Computed values

r²SCAN predicts that C<sub>6</sub>H<sub>8</sub>O<sub>4</sub> in P1 (at 3 gigapascals) (remark: doubtful: the cell's symmetry or starting geometry may have kept it from a lower structure) has a m<sub>e</sub>* of 2.34 m_e.